Formula & System & Functional & Remark & Result \\
\hline
surface dissociation step H$_{2}$O* + * → OH* + H* on Al/Ir-terminated IrAl(110) & - & harmonic transition-state theory on RPBE//rev-vdW-DF2 & - & log10 of the forward rate constant in s⁻¹ (200 °C) 7.9; log10 of the forward rate constant in s⁻¹ (300 °C) 8.7; log10 of the forward rate constant in s⁻¹ (400 °C) 9.2; log10 of the backward rate constant in s⁻¹ (300 °C, per site at unit coverages) 5.1; log10 of the reaction probability per collision from the gas (300 °C) -4.9 \\
wurtzite AlN with B on 16.7% of the cation sites & (0001) film at -1% biaxial strain, one quasi-random Al40B8N48 cell, single domain & r2SCAN meta-GGA & not checked against measurements & elastic constant C11 461 GPa; elastic constant C12 162 GPa; elastic constant C13 121 GPa; elastic constant C33 406 GPa; elastic constant C44 131 GPa \\
one Ir atom on suspended single-layer 1H-WS$_{2}$ with one O substituting for S on the upper side & - & HSE06+rVV10 on r²SCAN+rVV10 geometries & the same calculation in r2SCAN+rVV10 missed its lab check & energy relative to the free atom (at the transition state for passing through) 0.58 eV; energy relative to an adatom on the pristine sheet (at the transition state for passing through) 3.27 eV \\
GeH$_{4}$ on an a-HfO$_{2}$ surface with an OH density of 6.7 nm⁻² & molecular adsorption, coverage 0.84 nm⁻² & r²SCAN+rVV10 & not checked against measurements; one small patch, and a learned potential made the glass & adsorption energy (negative if bound) -0.41 eV \\
O_i point defect near the interface of a-Al$_{2}$O$_{3}$ on a-InGaZnO$_{4}$ & 3.9 Å into the amorphous InGaZnO4 from interface 1, bonded to 1 Ga + 2 O at charge +2, bonded to 1 Ga + 2 In at charge -2 & HSE06 hybrid DFT & one site in one model; its depth differs with its charge; this method missed its lab check & isotropic O-17 hyperfine coupling of the atom with the most spin (charge state +1) -45.7 MHz \\
amorphous Al2O3 between W(110) electrodes with 6.2 more O per nm² & O atom (bonded to 3 Al at 1.75 to 1.83 Å; 3.3 Å into the amorphous Al2O3 from the electrode's outer plane) in a stack & r²SCAN ΔSCF & atoms' shifts narrowly missed their lab check; one small model of the interface; the stack has a lower, rebuilt form; the oxide's binding energies are probably too high & core-level O 1s binding energy (from the Fermi level, calibrated to one measured line) 532.08 eV \\
amorphous Al2O3 with 7.2 OH per nm² & reaction [C5H7O2]* + Mo(C6H6)2 → [C5H7O2]Mo(C6H6)* + C6H6 at a full inhibitor layer of acetylacetone (enol) (bound by Hacac + OH* → C5H7O2* + H2O; 3.6 per nm²), less one molecule per cell,, 1.11 nm² cell, gas at 10 Pa & transition-state theory on r²SCAN+rVV10 & not checked against measurements; a lower path may exist; a structure isn't fully relaxed; an unconfirmed saddle; one patch of a glass that a learned potential made; the slab has a lower form; with estimated vibrations & log10 of the net rate per site in s⁻¹, ignoring competing reactions (150 °C) -20.6; log10 of the net rate per site in s⁻¹, ignoring competing reactions (250 °C) -16.5; log10 of the net rate per site in s⁻¹, ignoring competing reactions (350 °C) -13.7 \\
gaseous TaCl4(OiPr) & name: tetrachloro(isopropoxo)tantalum & binary-encounter-Bethe (BEB) theory on Hartree-Fock orbitals with an ωB97M-V threshold & not checked against measurements; Hartree-Fock's electronic state may differ from DFT's & total electron-impact ionization cross section at 100 eV 23.5 Å²; total electron-impact ionization cross section at 200 eV 18.7 Å²; total electron-impact ionization cross section at 500 eV 11.0 Å²; total electron-impact ionization cross section at 1000 eV 6.68 Å² \\